Crystal & Symmetry & Case & Theory & Result \\
\hline
InKSe & Cmcm, No. 63 & - & HSE06 & lowest optical phonon at the zone centre (negative if imaginary) 53.97 cm⁻¹ \\
SnAuCo & I4/mmm, No. 139 & - & AM05 & density of states within about 0.2 eV of the Fermi level 0.829 states/eV per atom \\
MnLaSbO6 & P312, No. 149 & under biaxial strain of -2% in the (10-10) plane & LDA & net magnetic moment 0.33 μB/atom \\
SrY2Ag2Au & I4mm & - & r2SCAN+SOC & density of states within about 0.4 eV of the Fermi level 0.629 states/eV per atom \\
Ca2Zn2GeSn & P-6m2, No. 187 & - & r2SCAN & volume 23.4 Å³/atom \\
CdSnO3 & R3c & - & r2SCAN+D3(BJ) & hole mass (harmonic mean over directions) 2.175 m_e; highest zone-centre vibration of the computed cell 722.6 cm⁻¹ \\
Mg2In2O5 & R3m & - & LDA & mean electron effective mass 0.23 m_e \\
SrCaSn3O8 & Cm & - & HSE06 & computed band gap 4.23 eV \\